DFT results

rev-vdW-DF2 run on Al(N(CH3)2)2(iPr-amd) adsorbed on Al/Ni-terminated NiAl(110), iPr-amd: N,N'-diisopropylacetamidinate finished: maximum C–N bond distance in the adsorbate = 1.48 Å